Relaxed structures from a DFT study of the reaction Sc(Me-amd)Cp2* → Sc(cyclo[CCHCHCHCH])(Me-amd)(Cp)* + H* on Al/Sc-terminated Al3Sc(111) precovered with 2.0 (Cp) per nm²

They can include metastable forms and reference structures, such as a clean host or a free molecule. Learned potentials proposed many of the starting structures, and made any amorphous part.

A slab (Al84C20H20Sc28), relaxed in rev-vdW-DF2 with the first 56 atoms held:
152
Lattice="15.3199 0 0 -7.66 13.2674 0 0 0 30" pbc="T T F"
Sc 0 0 6
Al 7.66 0 6
Al 2.736 0.948 6
Al 10.396 0.948 6
Sc 5.471 1.895 6
Al 13.131 1.895 6
Al 0.547 2.843 6
Al 8.207 2.843 6
Al 3.283 3.791 6
Sc 10.943 3.791 6
Al -1.641 4.738 6
Al 6.019 4.738 6
Sc 1.094 5.686 6
Al 8.754 5.686 6
Al -3.83 6.634 6
Al 3.83 6.634 6
Al -1.094 7.581 6
Sc 6.566 7.581 6
Al 1.641 8.529 6
Al 9.301 8.529 6
Sc -3.283 9.477 6
Al 4.377 9.477 6
Al -0.547 10.424 6
Al 7.113 10.424 6
Al -5.471 11.372 6
Sc 2.189 11.372 6
Al -2.736 12.32 6
Al 4.924 12.32 6
Al 6.019 0.316 8.364
Al 13.678 0.316 8.364
Al 1.094 1.264 8.364
Sc 8.754 1.264 8.364
Al 3.83 2.211 8.364
Al 11.49 2.211 8.364
Sc -1.094 3.159 8.364
Al 6.566 3.159 8.364
Al 1.641 4.107 8.364
Al 9.301 4.107 8.364
Sc 4.377 5.054 8.364
Al 12.037 5.054 8.364
Al -0.547 6.002 8.364
Al 7.113 6.002 8.364
Al 2.189 6.95 8.364
Sc 9.848 6.95 8.364
Al -2.736 7.897 8.364
Al 4.924 7.897 8.364
Sc 0 8.845 8.364
Al 7.66 8.845 8.364
Al -4.924 9.793 8.364
Al 2.736 9.793 8.364
Al -2.189 10.74 8.364
Sc 5.471 10.74 8.364
Al 0.547 11.688 8.364
Al 8.207 11.688 8.364
Sc -4.377 12.636 8.364
Al 3.283 12.636 8.364
Sc 12.045 0.636 10.722
Al -0.55 1.617 10.746
Sc 2.192 2.531 10.726
Sc 7.656 4.413 10.719
Sc -2.189 6.328 10.72
Sc 3.282 8.218 10.711
Sc 8.761 10.112 10.727
Sc -1.1 12.005 10.721
Al 6.546 11.979 10.749
Al 4.353 0.608 10.772
Al 7.147 1.564 10.751
Al 9.857 2.542 10.806
Al 4.909 3.52 10.763
Al 12.569 3.478 10.801
Al 0.011 4.432 10.814
Al 2.731 5.374 10.824
Al 10.407 5.358 10.808
Al 5.488 6.328 10.825
Al 0.55 7.244 10.802
Al 8.199 7.272 10.806
Al -4.399 8.187 10.754
Al 6.037 9.148 10.8
Al -1.593 9.161 10.758
Al 1.099 10.127 10.812
Al -3.841 11.094 10.769
Al 3.817 11.07 10.81
Al -5.974 12.948 10.77
Al 1.639 12.93 10.794
Sc 0.021 0.005 13.045
Al 10.309 0.934 13.024
Al -1.64 4.673 13.046
Al 8.799 5.743 13.044
Al 1.565 8.53 13.046
Sc -3.279 9.494 13.046
Al 4.437 9.526 13.039
Sc 5.462 1.891 13.052
Al 13.213 1.885 13.144
Al 0.497 2.785 13.133
Al 8.142 2.783 13.122
Al 3.366 3.784 13.144
Al 3.879 6.593 13.086
Al 9.403 8.519 13.122
Al -0.594 10.379 13.147
Al 7.093 10.523 13.118
Al 5.003 12.319 13.15
Al 7.631 0.064 13.155
Al 5.981 4.712 13.193
Al -3.85 6.694 13.174
Al -1.117 7.653 13.155
Al 2.744 0.942 13.3
Al -5.454 11.391 13.298
Al -2.748 12.329 13.306
Sc 10.925 3.758 13.571
Sc 1.093 5.671 13.577
Sc 6.619 7.635 13.607
Sc 2.189 11.365 13.589
C 10.239 2.591 15.727
C 7.883 8.235 15.746
H 9.681 1.661 15.76
C 11.649 2.745 15.79
H -0.131 3.642 15.829
C 9.652 3.883 15.753
H 8.582 4.07 15.806
C 0.43 4.573 15.77
C 1.845 4.686 15.796
C -0.114 5.887 15.784
C 2.176 6.069 15.839
C 0.964 6.807 15.836
C 7.519 6.864 15.848
H 8.895 8.635 15.79
H 2.489 9.043 15.849
C 6.689 9.004 15.761
C 2.359 10.119 15.787
H 6.642 10.091 15.81
C 1.121 10.82 15.826
C 3.406 11.075 15.801
C 2.822 12.366 15.829
H 11.035 0.027 15.93
H 12.383 1.945 15.875
H 2.546 3.857 15.878
C 11.93 4.136 15.868
C 10.7 4.84 15.851
H -1.164 6.163 15.852
C 6.105 6.786 15.927
H 0.85 7.88 15.947
C 5.59 8.108 15.866
H 0.132 10.374 15.914
H 4.47 10.864 15.869
C 1.408 12.209 15.852
H -2.407 4.571 16.015
H 10.583 5.915 15.968
H 8.209 6.036 15.957
H 3.177 6.477 15.953
H 4.548 8.393 15.986
H 0.671 13.002 15.961
H 5.528 5.875 16.072
